r2SCAN predicts that AlB2-type magnesium diboride has a magnetic moment per atom of 0.00 μB per atom. HSE06 gives KNaTiO3 [C2/c, No. 15] a computed bandgap energy of 5.47 eV.